Simulation summary

A Ca–C defect pair (Ca(Hf)–C(O)) in monoclinic HfO2 (charge -1, spin 1/2, on the O site with 3 Hf at a mean 2.08 Å, about C1 symmetry, nucleus: O with 3 Hf at 2.04 to 2.14 Å, 2.72 Å from the atom with the most spin) was studied in PBEsol on HSE06 geometries, where its isotropic ¹⁷O hyperfine coupling a equals -7.77 MHz, its axial ¹⁷O hyperfine coupling b (A∥ = a + 2b) equals -4.51 MHz and its net spin on the atom (in its Voronoi cell) equals 0.037 electrons.
Within r2SCAN, In at the coincidence interface of Mo(110) with Ti-terminated TiN(111) (substituting on the most compressed Mo site, one solute atom per 0.98 nm², matched at 14:13 surface cells, rotated by 0.8°, TiN strained by 0.2% and -2.7%) (remark: not checked against measurements; an idealized interface, with no sites tried inside the TiN) is found to have a segregation energy from a substitutional site in bulk Mo (negative if bound) of 0.20 eV.
Within rev-vdW-DF2, Mo(PhEt)2 adsorbed on Mo(321) precovered with 7.8 O per nm² (1.67 nm² cell, PhEt: ethylbenzene) (remark: this method missed its lab check on clean surfaces; a pose with a barely broken bond is lower; an adsorbate's ring lies on the surface, and has nearly left its metal; an adsorbed state may be short-lived; it binds differently on the clean surface) is found to have a change in adsorption energy from the clean surface (positive if weaker) of 3.28 eV.
An N atom (in C4H12N2Sb; bonded to 2 C and Sb; one of 2 alike) of the adsorbed product of the step O-H* + Sb(NMe2)3 → O-Sb(NMe2)2* + HNMe2 on α-cristobalite SiO2(101) with 4.9 Q³ silanols/nm² (surface coverage 0.61 nm⁻²) was studied in r2SCAN on r2SCAN+rVV10 geometries (remark: the product may have lower forms), where its Bader charge of N (ground state) equals -1.32 e and its range of the initial-state N 1s shifts over the like atoms (highest less lowest) equals 0.21 eV.
Within r2SCAN, the V_B–N complex in B2 Hf1 (P6/mmm, #191) (nearest neighbors of N: 2 B) (remark: not checked against measurements) is found to have a binding energy of interstitial N to the vacancy (positive if they attract, without zero-point energy) of 2.80 eV and a binding energy of interstitial N to the vacancy (positive if they attract, with zero-point energy) of 2.85 eV.
A Zn atom (bonded to 4 O; 2.52 Å from the defect) at interstitial H (charge -1; as a hydroxyl; nearest metals Zn at 2.3 Å, Zn at 2.5 Å, In at 2.6 Å, In at 2.6 Å and In at 2.8 Å) in amorphous In-Zn oxide (In:Zn = 1:2) was studied in LAK on r2SCAN geometries (remark: such values missed their lab check; a learned potential made the glass; it may ionize in a larger cell; metals trap two of the electrons, and in HSE06 such forms are almost never as stable as charge +1; includes a lasting rearrangement of the glass), where its quadrupole coupling C_Q of ⁶⁷Zn equals -19.3 MHz.
the reaction Cu(CH3C(O)CHC(CH2)O)(P(CH3)3)* → Cu(P(CH3)3)* + CH3C(O)CHC(CH2)O* on Al/Cu-terminated η2-CuAl(001) (axes b < c < a) was studied in optB88-vdW//rev-vdW-DF2 (remark: this method puts whole depositions too far uphill; a bond is so stretched that an adsorbate may be little more than its pieces), where its reaction energy (each species adsorbed separately) equals -0.32 eV.
An O atom (bonded to 2 Ga and 1 Zn; 3.66 Å from the defect) at an O vacancy (charge 0; the missing O was bonded to 1 Ga and 3 Zn; nearest metals Ga at 1.4 Å, Zn at 1.7 Å, Zn at 1.8 Å, Zn at 2.5 Å and Zn at 3.5 Å) in amorphous mixed oxide of indium, gallium and zinc in the atomic proportions 1:3:6 was studied in r2SCAN (remark: not checked against measurements; a learned potential made the glass; with the core hole its sign may differ), where its initial-state O 1s binding-energy shift (relative to its element's mean in the defect-free film) equals 0.26 eV and its initial-state O 1s binding-energy shift (relative to the same atom without the defect) equals -0.21 eV.
Al-site Li (Li(Al)) in wurtzite AlN (P6_3mc, #186) (spin state with total moment 3 μB for defect charge +1 and 2 μB for defect charge 0, metastable form of the defect at charge 0) was studied in HSE06 + one-dimensional multiphonon theory (remark: the spin is unsure; such values missed their lab check badly, and real capture can be far faster), where its direct multiphonon capture cross-section at 300 K (hole capture at charge 0) equals 1.5e-14 cm², its direct multiphonon capture cross-section at 150 K (hole capture at charge 0) equals 2.2e-14 cm², its direct multiphonon capture cross-section at 450 K (hole capture at charge 0) equals 1.1e-14 cm², its direct multiphonon capture coefficient at 300 K (hole capture at charge 0) equals 1.4e-07 cm³/s and its activation energy of the capture cross-section near 300 K (hole capture at charge 0) equals -0.02 eV.
the polar Pca2₁ phase of HfO2 with 6.25 cat.% Sc and compensating vacancies on 1.56% of O sites (-2% biaxially strained (111) film, disorder represented by a single Hf30Sc2O63 SQS, concerted polarization flip along the tetragonal pathway) was studied in HSE06 on r2SCAN+rVV10 geometries (remark: the tetragonal structure is no minimum here, so the path may pass by others), where its calculated band gap (at the transition state) equals 5.54 eV.
A surface Si atom (bonded to 3 N, and to C of the adsorbate; 0.2 Å below the adsorbate-free surface's top heavy atom) beside intact adsorbed hexafluorobutadiene on bare β-Si3N4(0001) (coverage 0.67 per nm²) was studied in HSE06 ΔSCF on r2SCAN+rVV10 geometries (remark: its lab check passed, but had no case like this; the surface is metastable, as it has a lower form; at best metastable, as a reacted form is lower), where its core-level Si 2p3/2 binding energy (from the vacuum level of the adsorbate-free surface, calibrated to one measured line) equals 106.32 eV and its core-level Si 2p3/2 binding-energy shift (relative to the substrate's own line) equals -0.49 eV.
A Ge dangling bond (backed by three Ge) with N in place of the Ge (charge 0; 1.1 Å into the Ge from the interface; nearest its centre are N at 0.0 Å, Ge at 1.9 Å and Ge at 1.9 Å) in a stack of Al2O3 film on the Ge(001) substrate was studied in PBEsol on HSE06 geometries (remark: atoms' shifts narrowly missed their lab check; one small model of the interface), where its initial-state Ge 2p binding-energy shift caused by the defect (mean over 2 atoms 4.0 Å from the defect's centre, the lower in value of 2 sorts there) equals -0.01 eV and its initial-state Ge 2p binding-energy shift caused by the defect (one atom 4.0 Å from the defect's centre, the higher in value of 2 sorts there) equals 0.02 eV.
Within LAK on r2SCAN geometries, α-Ga2O3 (R-3c) with a 4.17% Cl fraction on the O sublattice (2.6×10²¹ cm⁻³) (periodically repeated neutral dopants, lattice constants fixed at the undoped r2SCAN values, no SOC) (remark: not checked against measurements) is found to have a Fermi level above the conduction band edge (undoped host with as many electrons in rigid bands) of 1.784 eV and a density of states at the Fermi level (undoped host with as many electrons in rigid bands) of 3e+21 per eV per cm³.
Within r2SCAN, the 18 non-hydroxyl O atoms (those within 4 Å of the defect) at an O vacancy holding two H (charge +2; as one H on metal and a hydroxyl; the missing O was bonded to 4 Zn; nearest metals Zn at 1.9 Å, Zn at 2.0 Å, Zn at 2.4 Å, Zn at 2.7 Å and Zn at 3.5 Å) in amorphous gallium zinc oxide with an atomic Ga:Zn ratio of 1:5 (remark: not checked against measurements; a learned potential made the glass; without the cell's charged background, about 0.2 eV higher per unit of positive charge) is found to have a mean initial-state O 1s binding-energy shift (relative to the same atoms without the defect) of 0.22 eV.
A surface As atom (bonded to Ga and 2 In, and to Si of the adsorbate; 0.4 Å below the adsorbate-free surface's top heavy atom) beside reacted SiH2I2 (split into H2ISi (on As) and I (on In)) on In0.5Ga0.5As(110) (clean surface) (surface coverage 0.69 nm⁻²) was studied in PBEsol ΔSCF on r2SCAN+rVV10 geometries (remark: its lab check passed, but had no case like this; the alloy is an ordered stand-in; other products may be lower), where its core-level As 3d5/2 binding-energy shift (relative to the substrate's own line) equals 0.47 eV.
The etch step H2O2(g) → H2O (near the surface, with no covalent bond to it) + O (on the site's own Si and its neighbour Si), with the surface's Si-Si parted (the first reaction of H2O2 near the Si-Si back bond of (*Si)(*SiH)2SiF) on Si(110) with a single hydrogen atom chemisorbed on each first-layer silicon atom (1.25 nm² surface cell) was studied in transition-state theory on HSE06-D3(BJ)//r2SCAN+rVV10 (remark: r2SCAN+rVV10 missed its lab check on barriers; a structure isn't fully relaxed; another bond may react more easily), where its log10 of the rate of crossing the barrier in s⁻¹ (from the gas at 1 Torr, per free site, 25 °C) equals -11.6, its log10 of the rate of crossing the barrier in s⁻¹ (from the gas at 1 Torr, per free site, 250 °C) equals -5.7, its log10 of the rate of crossing the barrier in s⁻¹ (from the gas at 1 Torr, per free site, 600 °C) equals -2.3, its log10 of the rate constant of crossing the barrier in s⁻¹ (from the adsorbed state, 25 °C) equals -4.7 and its log10 of the rate constant of crossing the barrier in s⁻¹ (from the adsorbed state, 250 °C) equals 2.5.
Within r2SCAN+rVV10 on rev-vdW-DF2 geometries, an ordered monolayer of the sulfonic acid C4H10O3S (R-SO3H → RSO3* + H*, R = butyl, H* on a surface anion) on bare monoclinic ZrO2(-111) substrate (remark: not checked against measurements; a small difference, which magnifies errors) is found to have a reaction energy per added molecule (on going from 2.25 to 4.51 per nm², negative if favourable) of -2.0 eV.
Si-site Cr (Cr(Si)) in sinoite (Si2N2O) (charge -2, spin 2, about C1 symmetry, nucleus: Si with 1 O at 1.64 Å and 3 N at 1.65 to 1.74 Å, 2.97 Å from the atom with the most spin) was studied in PBEsol on HSE06 geometries (remark: the isotropic part lacks core polarization), where its isotropic ²⁹Si hyperfine coupling a equals -6.32 MHz and its axial ²⁹Si hyperfine coupling b (A∥ = a + 2b) equals -0.45 MHz.
F at an interstitial site in amorphous In-Ga-Zn oxide (In:Ga:Zn = 1:4:1 at. ratio) (site where it relaxes to a fluoride ion in the -1 charge state, F coordinated to two Ga (1.94, 2.19 Å) and one In (2.22 Å), Fermi level at the CBM, referenced to ½F2) was studied in DD-PBE0 (remark: a learned potential made the glass; not checked against measurements; one site in one model; includes a lasting rearrangement of the glass), where its formation energy (charge -1) equals -3.67 eV.
Within r2SCAN, Ir diffusion via vacancies in N1 Zr1 (Fm-3m, #225) (N-site substitutional–vacancy pair, vacancy also on the N site) (remark: this method missed its lab check) is found to have an activation energy of diffusion at a fixed vacancy concentration of 3.35 eV.
One He atom in a-Ta3N5 was studied in transition-state theory on r2SCAN+rVV10 (remark: not checked against measurements; a learned potential made the glass; uncertain by an order of magnitude or more; a real film may be far more permeable), where its log10 of the permeability in mol/(m s Pa) (dilute gas, 25 °C, median over 5 cells) equals -44.4, its log10 of the permeability in mol/(m s Pa) (dilute gas, 200 °C, median over 5 cells) equals -33.0 and its log10 of the permeability in mol/(m s Pa) (dilute gas, 400 °C, median over 5 cells) equals -27.3.
Sc-substituted wurtzite ZnO (cation-site fraction 12.5%) with compensating cation vacancies (cation-site fraction 6.25%) (stress-free, single Zn39Sc6O48 special quasirandom structure, collective polarization reversal through the hexagonal-BN-like intermediate) was studied in PBEsol (remark: the same calculation in r2SCAN+rVV10 missed its lab check; real films switch at far lower fields), where its intrinsic coercive field from the path's steepest slope (forward) equals 9.8 MV/cm and its intrinsic coercive field from the path's steepest slope (backward) equals 6.0 MV/cm.
The reaction Hf(SCH3)2* + 2 F* → Hf vacancy + HfF2(SCH3)2(g) at a top Hf atom (originally bonded to 6 F; already out on the surface, 6.3 Å from its lattice site) on fluorinated monoclinic HfO2(-111) surface at a F coverage of 18.3 nm⁻² (after surface restructuring, in a cell of 1.31 nm²) was studied in RPBE//r2SCAN+rVV10 (remark: not checked against measurements; includes a rearrangement of the surface; the surface has many rebuilt forms, and lower ones may exist; the surface is metastable, as it has a lower form), where its desorption energy of the etch product equals 0.50 eV.
An O atom (neighbours Zn at 2.02 Å (which has 4 O), In at 2.12 Å (5 O), In at 2.16 Å (5 O), Zn at 2.26 Å (4 O); 1.61 Å from the defect) at an O vacancy (charge +2; the missing O was bonded to 2 In and 2 Zn; nearest metals Zn at 2.1 Å, Zn at 2.2 Å, In at 2.3 Å, In at 2.8 Å and In at 3.3 Å) in amorphous indium zinc oxide with an atomic In:Zn ratio of 1:1 was studied in HSE06 on r2SCAN geometries (remark: such values missed their lab check; a learned potential made the glass; the sign means little, as η is near 1), where its quadrupole coupling C_Q of ¹⁷O equals 3.13 MHz and its field-gradient asymmetry η equals 0.97.
A Ge–Ga defect pair (Ge(Al)–Ga(Al)) in corundum (Al2O3) (charge 0, spin 1/2, about C3 symmetry, nucleus: O with 3 Al at 1.83 to 1.96 Å and 1 Ge at 1.97 Å, 1.97 Å from the atom with the most spin, mean of 3 alike) was studied in r2SCAN on HSE06 geometries (remark: this charge is never the stable one; in a test radical the isotropic part was over 25% off the all-electron value), where its isotropic ¹⁷O hyperfine coupling a equals -138 MHz and its axial ¹⁷O hyperfine coupling b (A∥ = a + 2b) equals -20.1 MHz.
The reaction Si-C + HBr → Si-Br + H-C of one molecule with one Si-C bond in amorphous silicon oxycarbide with 9% C and no H (modelled as Si42C10O64) (at one 1.89 Å bond picked as typical, with the attacked Si bonded to 2 O and 2 C, and the leaving C to 4 Si at angles of 82°, 112° and 120° to the bond) was studied in r2SCAN+rVV10 (remark: the glass is a bond-switching model), where its zero-point correction to the energy of the molecule beside the bond before it reacts (relative to the free gas and the empty glass) equals 0.03 eV, its zero-point correction to the transition-state energy (relative to the free gas and the empty glass) equals -0.01 eV and its zero-point correction to the reaction energy (from the free gas and the empty glass) equals 0.16 eV.
Within PBEsol ΔSCF on r2SCAN+rVV10 geometries, a Si atom (in C3H9Si; bonded to 3 C, and to O of the surface) of reacted SiMe3Cl (split into C3H9Si (on O and Y) and Cl (on Y)) on clean (111) facet of bixbyite-structured Y2O3 (surface coverage 0.52 nm⁻²) (remark: not checked against measurements; other products may be lower) is found to have a core-level Si 2p3/2 binding-energy shift (relative to Si bonded to 3 C and Cl in gaseous SiMe3Cl) of -1.23 eV.
Within r2SCAN, an O atom (bonded to 1 Ga and 2 Zn; 2.68 Å from the defect) at interstitial H (charge -1; as H on metal; nearest metals Ga at 1.6 Å, Zn at 1.7 Å, Zn at 2.7 Å, Ga at 2.7 Å and Ga at 3.2 Å) in amorphous gallium zinc oxide with an atomic Ga:Zn ratio of 1:1 (remark: not checked against measurements; a learned potential made the glass; usually not the lowest form at this charge; includes a lasting rearrangement of the glass; without the cell's charged background, about 0.2 eV higher per unit of positive charge; with the core hole its sign may differ) is found to have an initial-state O 1s binding-energy shift (relative to its element's mean in the defect-free film) of -0.10 eV and an initial-state O 1s binding-energy shift (relative to the same atom without the defect) of -0.08 eV.
the gas-phase silylation Ni(tmeda)Cl2 + SiH2Cl2 → Ni(SiHCl2)(tmeda)Cl + HCl (tmeda: tetramethylethylenediamine) was studied in ωB97M-V//ωB97X-D3(BJ) (ωB97X-V for some structures) (remark: not checked against measurements), where its activation enthalpy at 298 K (from separated reactants, triplet path) equals 129.9 kJ/mol.
interfacial Nb in the Ir(111)/Ti-TiN(111) coincidence interface (Ti-terminated TiN) (A = 1.02 nm² per solute, coincidence lattice of 16:13 surface meshes, azimuthal rotation 13.9°, TiN strained by 0.8% and 0.8%) was studied in RPBE (remark: the same calculation in r2SCAN missed its lab check; an idealized interface, with no sites tried inside the TiN; the conductor would break within itself first), where its Rice-Wang change in the work of separation per solute atom (negative if embrittling) (solute on the Ir fracture surface) equals -0.42 eV.
Within RPBE + harmonic transition-state theory on rescaled rev-vdW-DF2 geometries and vibrations, P ingress at the Al-terminated (110) face of Al3Ti (phosphorus coverage 1.4 nm⁻², from the most favorable site on the surface to the most favorable one at most 2.15 Å beneath it) (remark: not checked against measurements; the saddle leads to a state with a displaced host atom) is found to have a log10 of the rate constant in s⁻¹ (200 °C) of -9.2, a log10 of the rate constant in s⁻¹ (300 °C) of -5.4 and a log10 of the rate constant in s⁻¹ (400 °C) of -2.8.
Within transition-state theory with Eckart tunneling on r2SCAN-D4//ωB97X-D3(BJ), the gas-phase reaction WO2Cl2 + CH3CH2OH → WO2(CH3CH2O)Cl + HCl (remark: the same calculation in ωB97M-V missed its lab check on rates) is found to have a log10 of the rate constant in cm³ molecule⁻¹ s⁻¹ (100 °C, high-pressure limit) of -15.6, a log10 of the rate constant in cm³ molecule⁻¹ s⁻¹ (200 °C, high-pressure limit) of -15.5, a log10 of the rate constant in cm³ molecule⁻¹ s⁻¹ (300 °C, high-pressure limit) of -15.4 and a log10 of the rate constant in cm³ molecule⁻¹ s⁻¹ (400 °C, high-pressure limit) of -15.3.